Compound  Space group  Case  Method  Remark  Result
IGZO  P2/m  Li_Zn-Sn_Ga, Ga and Zn ordered in rows, charge 0, atom: O with 1 Ga at 1.89 Å, 1 Zn at 2.01 Å, 1 Li at 2.08 Å and 1 Sn at 2.08 Å, 2.1 Å from the defect  r²SCAN ΔSCF  such values missed their lab check  ΔEB(O 1s) relative to the same site in the perfect lattice 0.24 eV; O 1s BE shift referenced to the mean over O sites in the pristine host 0.31 eV; initial-state contribution to the O 1s core-level shift relative to the same site in the perfect crystal 0.20 eV; final-state relaxation contribution to the O 1s BE shift from the perfect-lattice value at the same site 0.04 eV
CH2NH2 adsorbed on Al-terminated RuAl(100)  -  -  optB88-vdW//rev-vdW-DF2  the same calculation in rev-vdW-DF2 missed its lab check  E_form (ref. CH₄(g), NH₃(g), H₂(g)) 0.07 eV
bismuth interstitial in amorphous TaN  -  starting positions at the largest voids, after relaxation, mean over sites  r²SCAN  not checked against measurements; a learned potential made the glass  solution energy relative to bulk Bi 2.44 eV
gas-phase dissociation La(iPrCp)2⁺ (rearranged) → La(iPrCp)⁺ (rearranged) + iPrCp  -  -  ωB97M-V//ωB97X-D3(BJ)  not checked against measurements  energy of dissociation at 0 K 4.80 eV